First-principles data

formula & symmetry & case & theory & result \\
\hline
SnZnSeTe & P4/mmm & - & LDA & average DOS within approximately ±0.2 eV of the Fermi level 0.294 states/eV per atom; average Fermi velocity 7.355 10⁵ m/s; polycrystalline shear modulus in the Voigt-Reuss-Hill approximation 28.37 GPa; Hill Young's modulus E_H 73.82 GPa; c11 110.6 GPa; c12 58.76 GPa \\
In2AgSn & P4/mmm & - & PBEsol & average DOS within approximately ±0.2 eV of the Fermi level 0.431 states/eV per atom; average Fermi velocity 7.980 10⁵ m/s \\
Fe4CoNi3 & I4/mmm & +3% uniaxial strain along [001] & r2SCAN & average DOS within approximately ±0.2 eV of the Fermi level 0.700 states/eV per atom; spin polarization near the Fermi level -63.26 %; maximum site-projected spin moment 2.801 Bohr magnetons \\
Al3PAs2 & Imm2 & -1% uniaxial strain along [010] & PBEsol+SOC & hole conductivity effective mass (directional harmonic mean) 0.270 m0 \\